Calculated properties

- rhombohedral GaInSSe [R3m], 2D sheet, 3 layers thick: PBE+D3 calculated band gap 1.0 eV
- orthorhombic Mg2K2SbAs [Imma]: GGA-PBEsol transverse speed of sound in a polycrystal 2.300 km/s, elastic Debye temperature 246.9 K
- cubic barium dichloride, neutral Cu_i center, cell size N_atoms = 24: PBE+D3(BJ) net spin moment of the cell 1 μB, largest spin moment on one atom 0.803 μB
- MgZnAl4O8 [F-43m], neutral Zn-on-Al antisite, 28-atom cell: GGA-PBE net spin moment of the cell 1 μB, largest spin moment on one atom 0.154 μB
- trigonal Ge2Sc2Te5 [P-3m1], Sn_Sc center, 1 of 8 replaced: LDA (remark: doubtful: it includes the strain energy of another functional's geometry) substitution energy 2.5 eV
- Cu [Fm-3m], (110) surface, 7.5 Å film: LDA work function 4.5 eV; vs experiment: work function 4.45 eV (fcc, (110) face)
- tetragonal Nb2CN [P4/mmm], (110) surface plane, 4.4 Å thick layer: GGA-PBE density of states within about 0.2 eV of the Fermi level 0.604 states/eV per atom
- monoclinic ZnHgCdTe3 [Cm]: GGA-PBEsol (remark: doubtful: the gap is so narrow that the bands may be crossed or inverted) calculated band gap 0.1 eV
- Nb2W2S7Se [Pm]: PBE+D3(BJ) (remark: doubtful) density of states within about 0.4 eV of the Fermi level 0.448 states/eV per atom
- 1T-platinum(IV) selenide [P-3m1], 2D sheet, 3 layers thick: r2SCAN+D3(BJ) ionization energy 5.1 eV
- monoclinic Mo3W2S3Se7 [Cm], 2D sheet, 1L: optB88-vdW (remark: doubtful) electron affinity 4.1 eV
- K4HfCS6 [Imm2], (010) surface, 11.3 Å film: optB86b-vdW calculated band gap 1.8 eV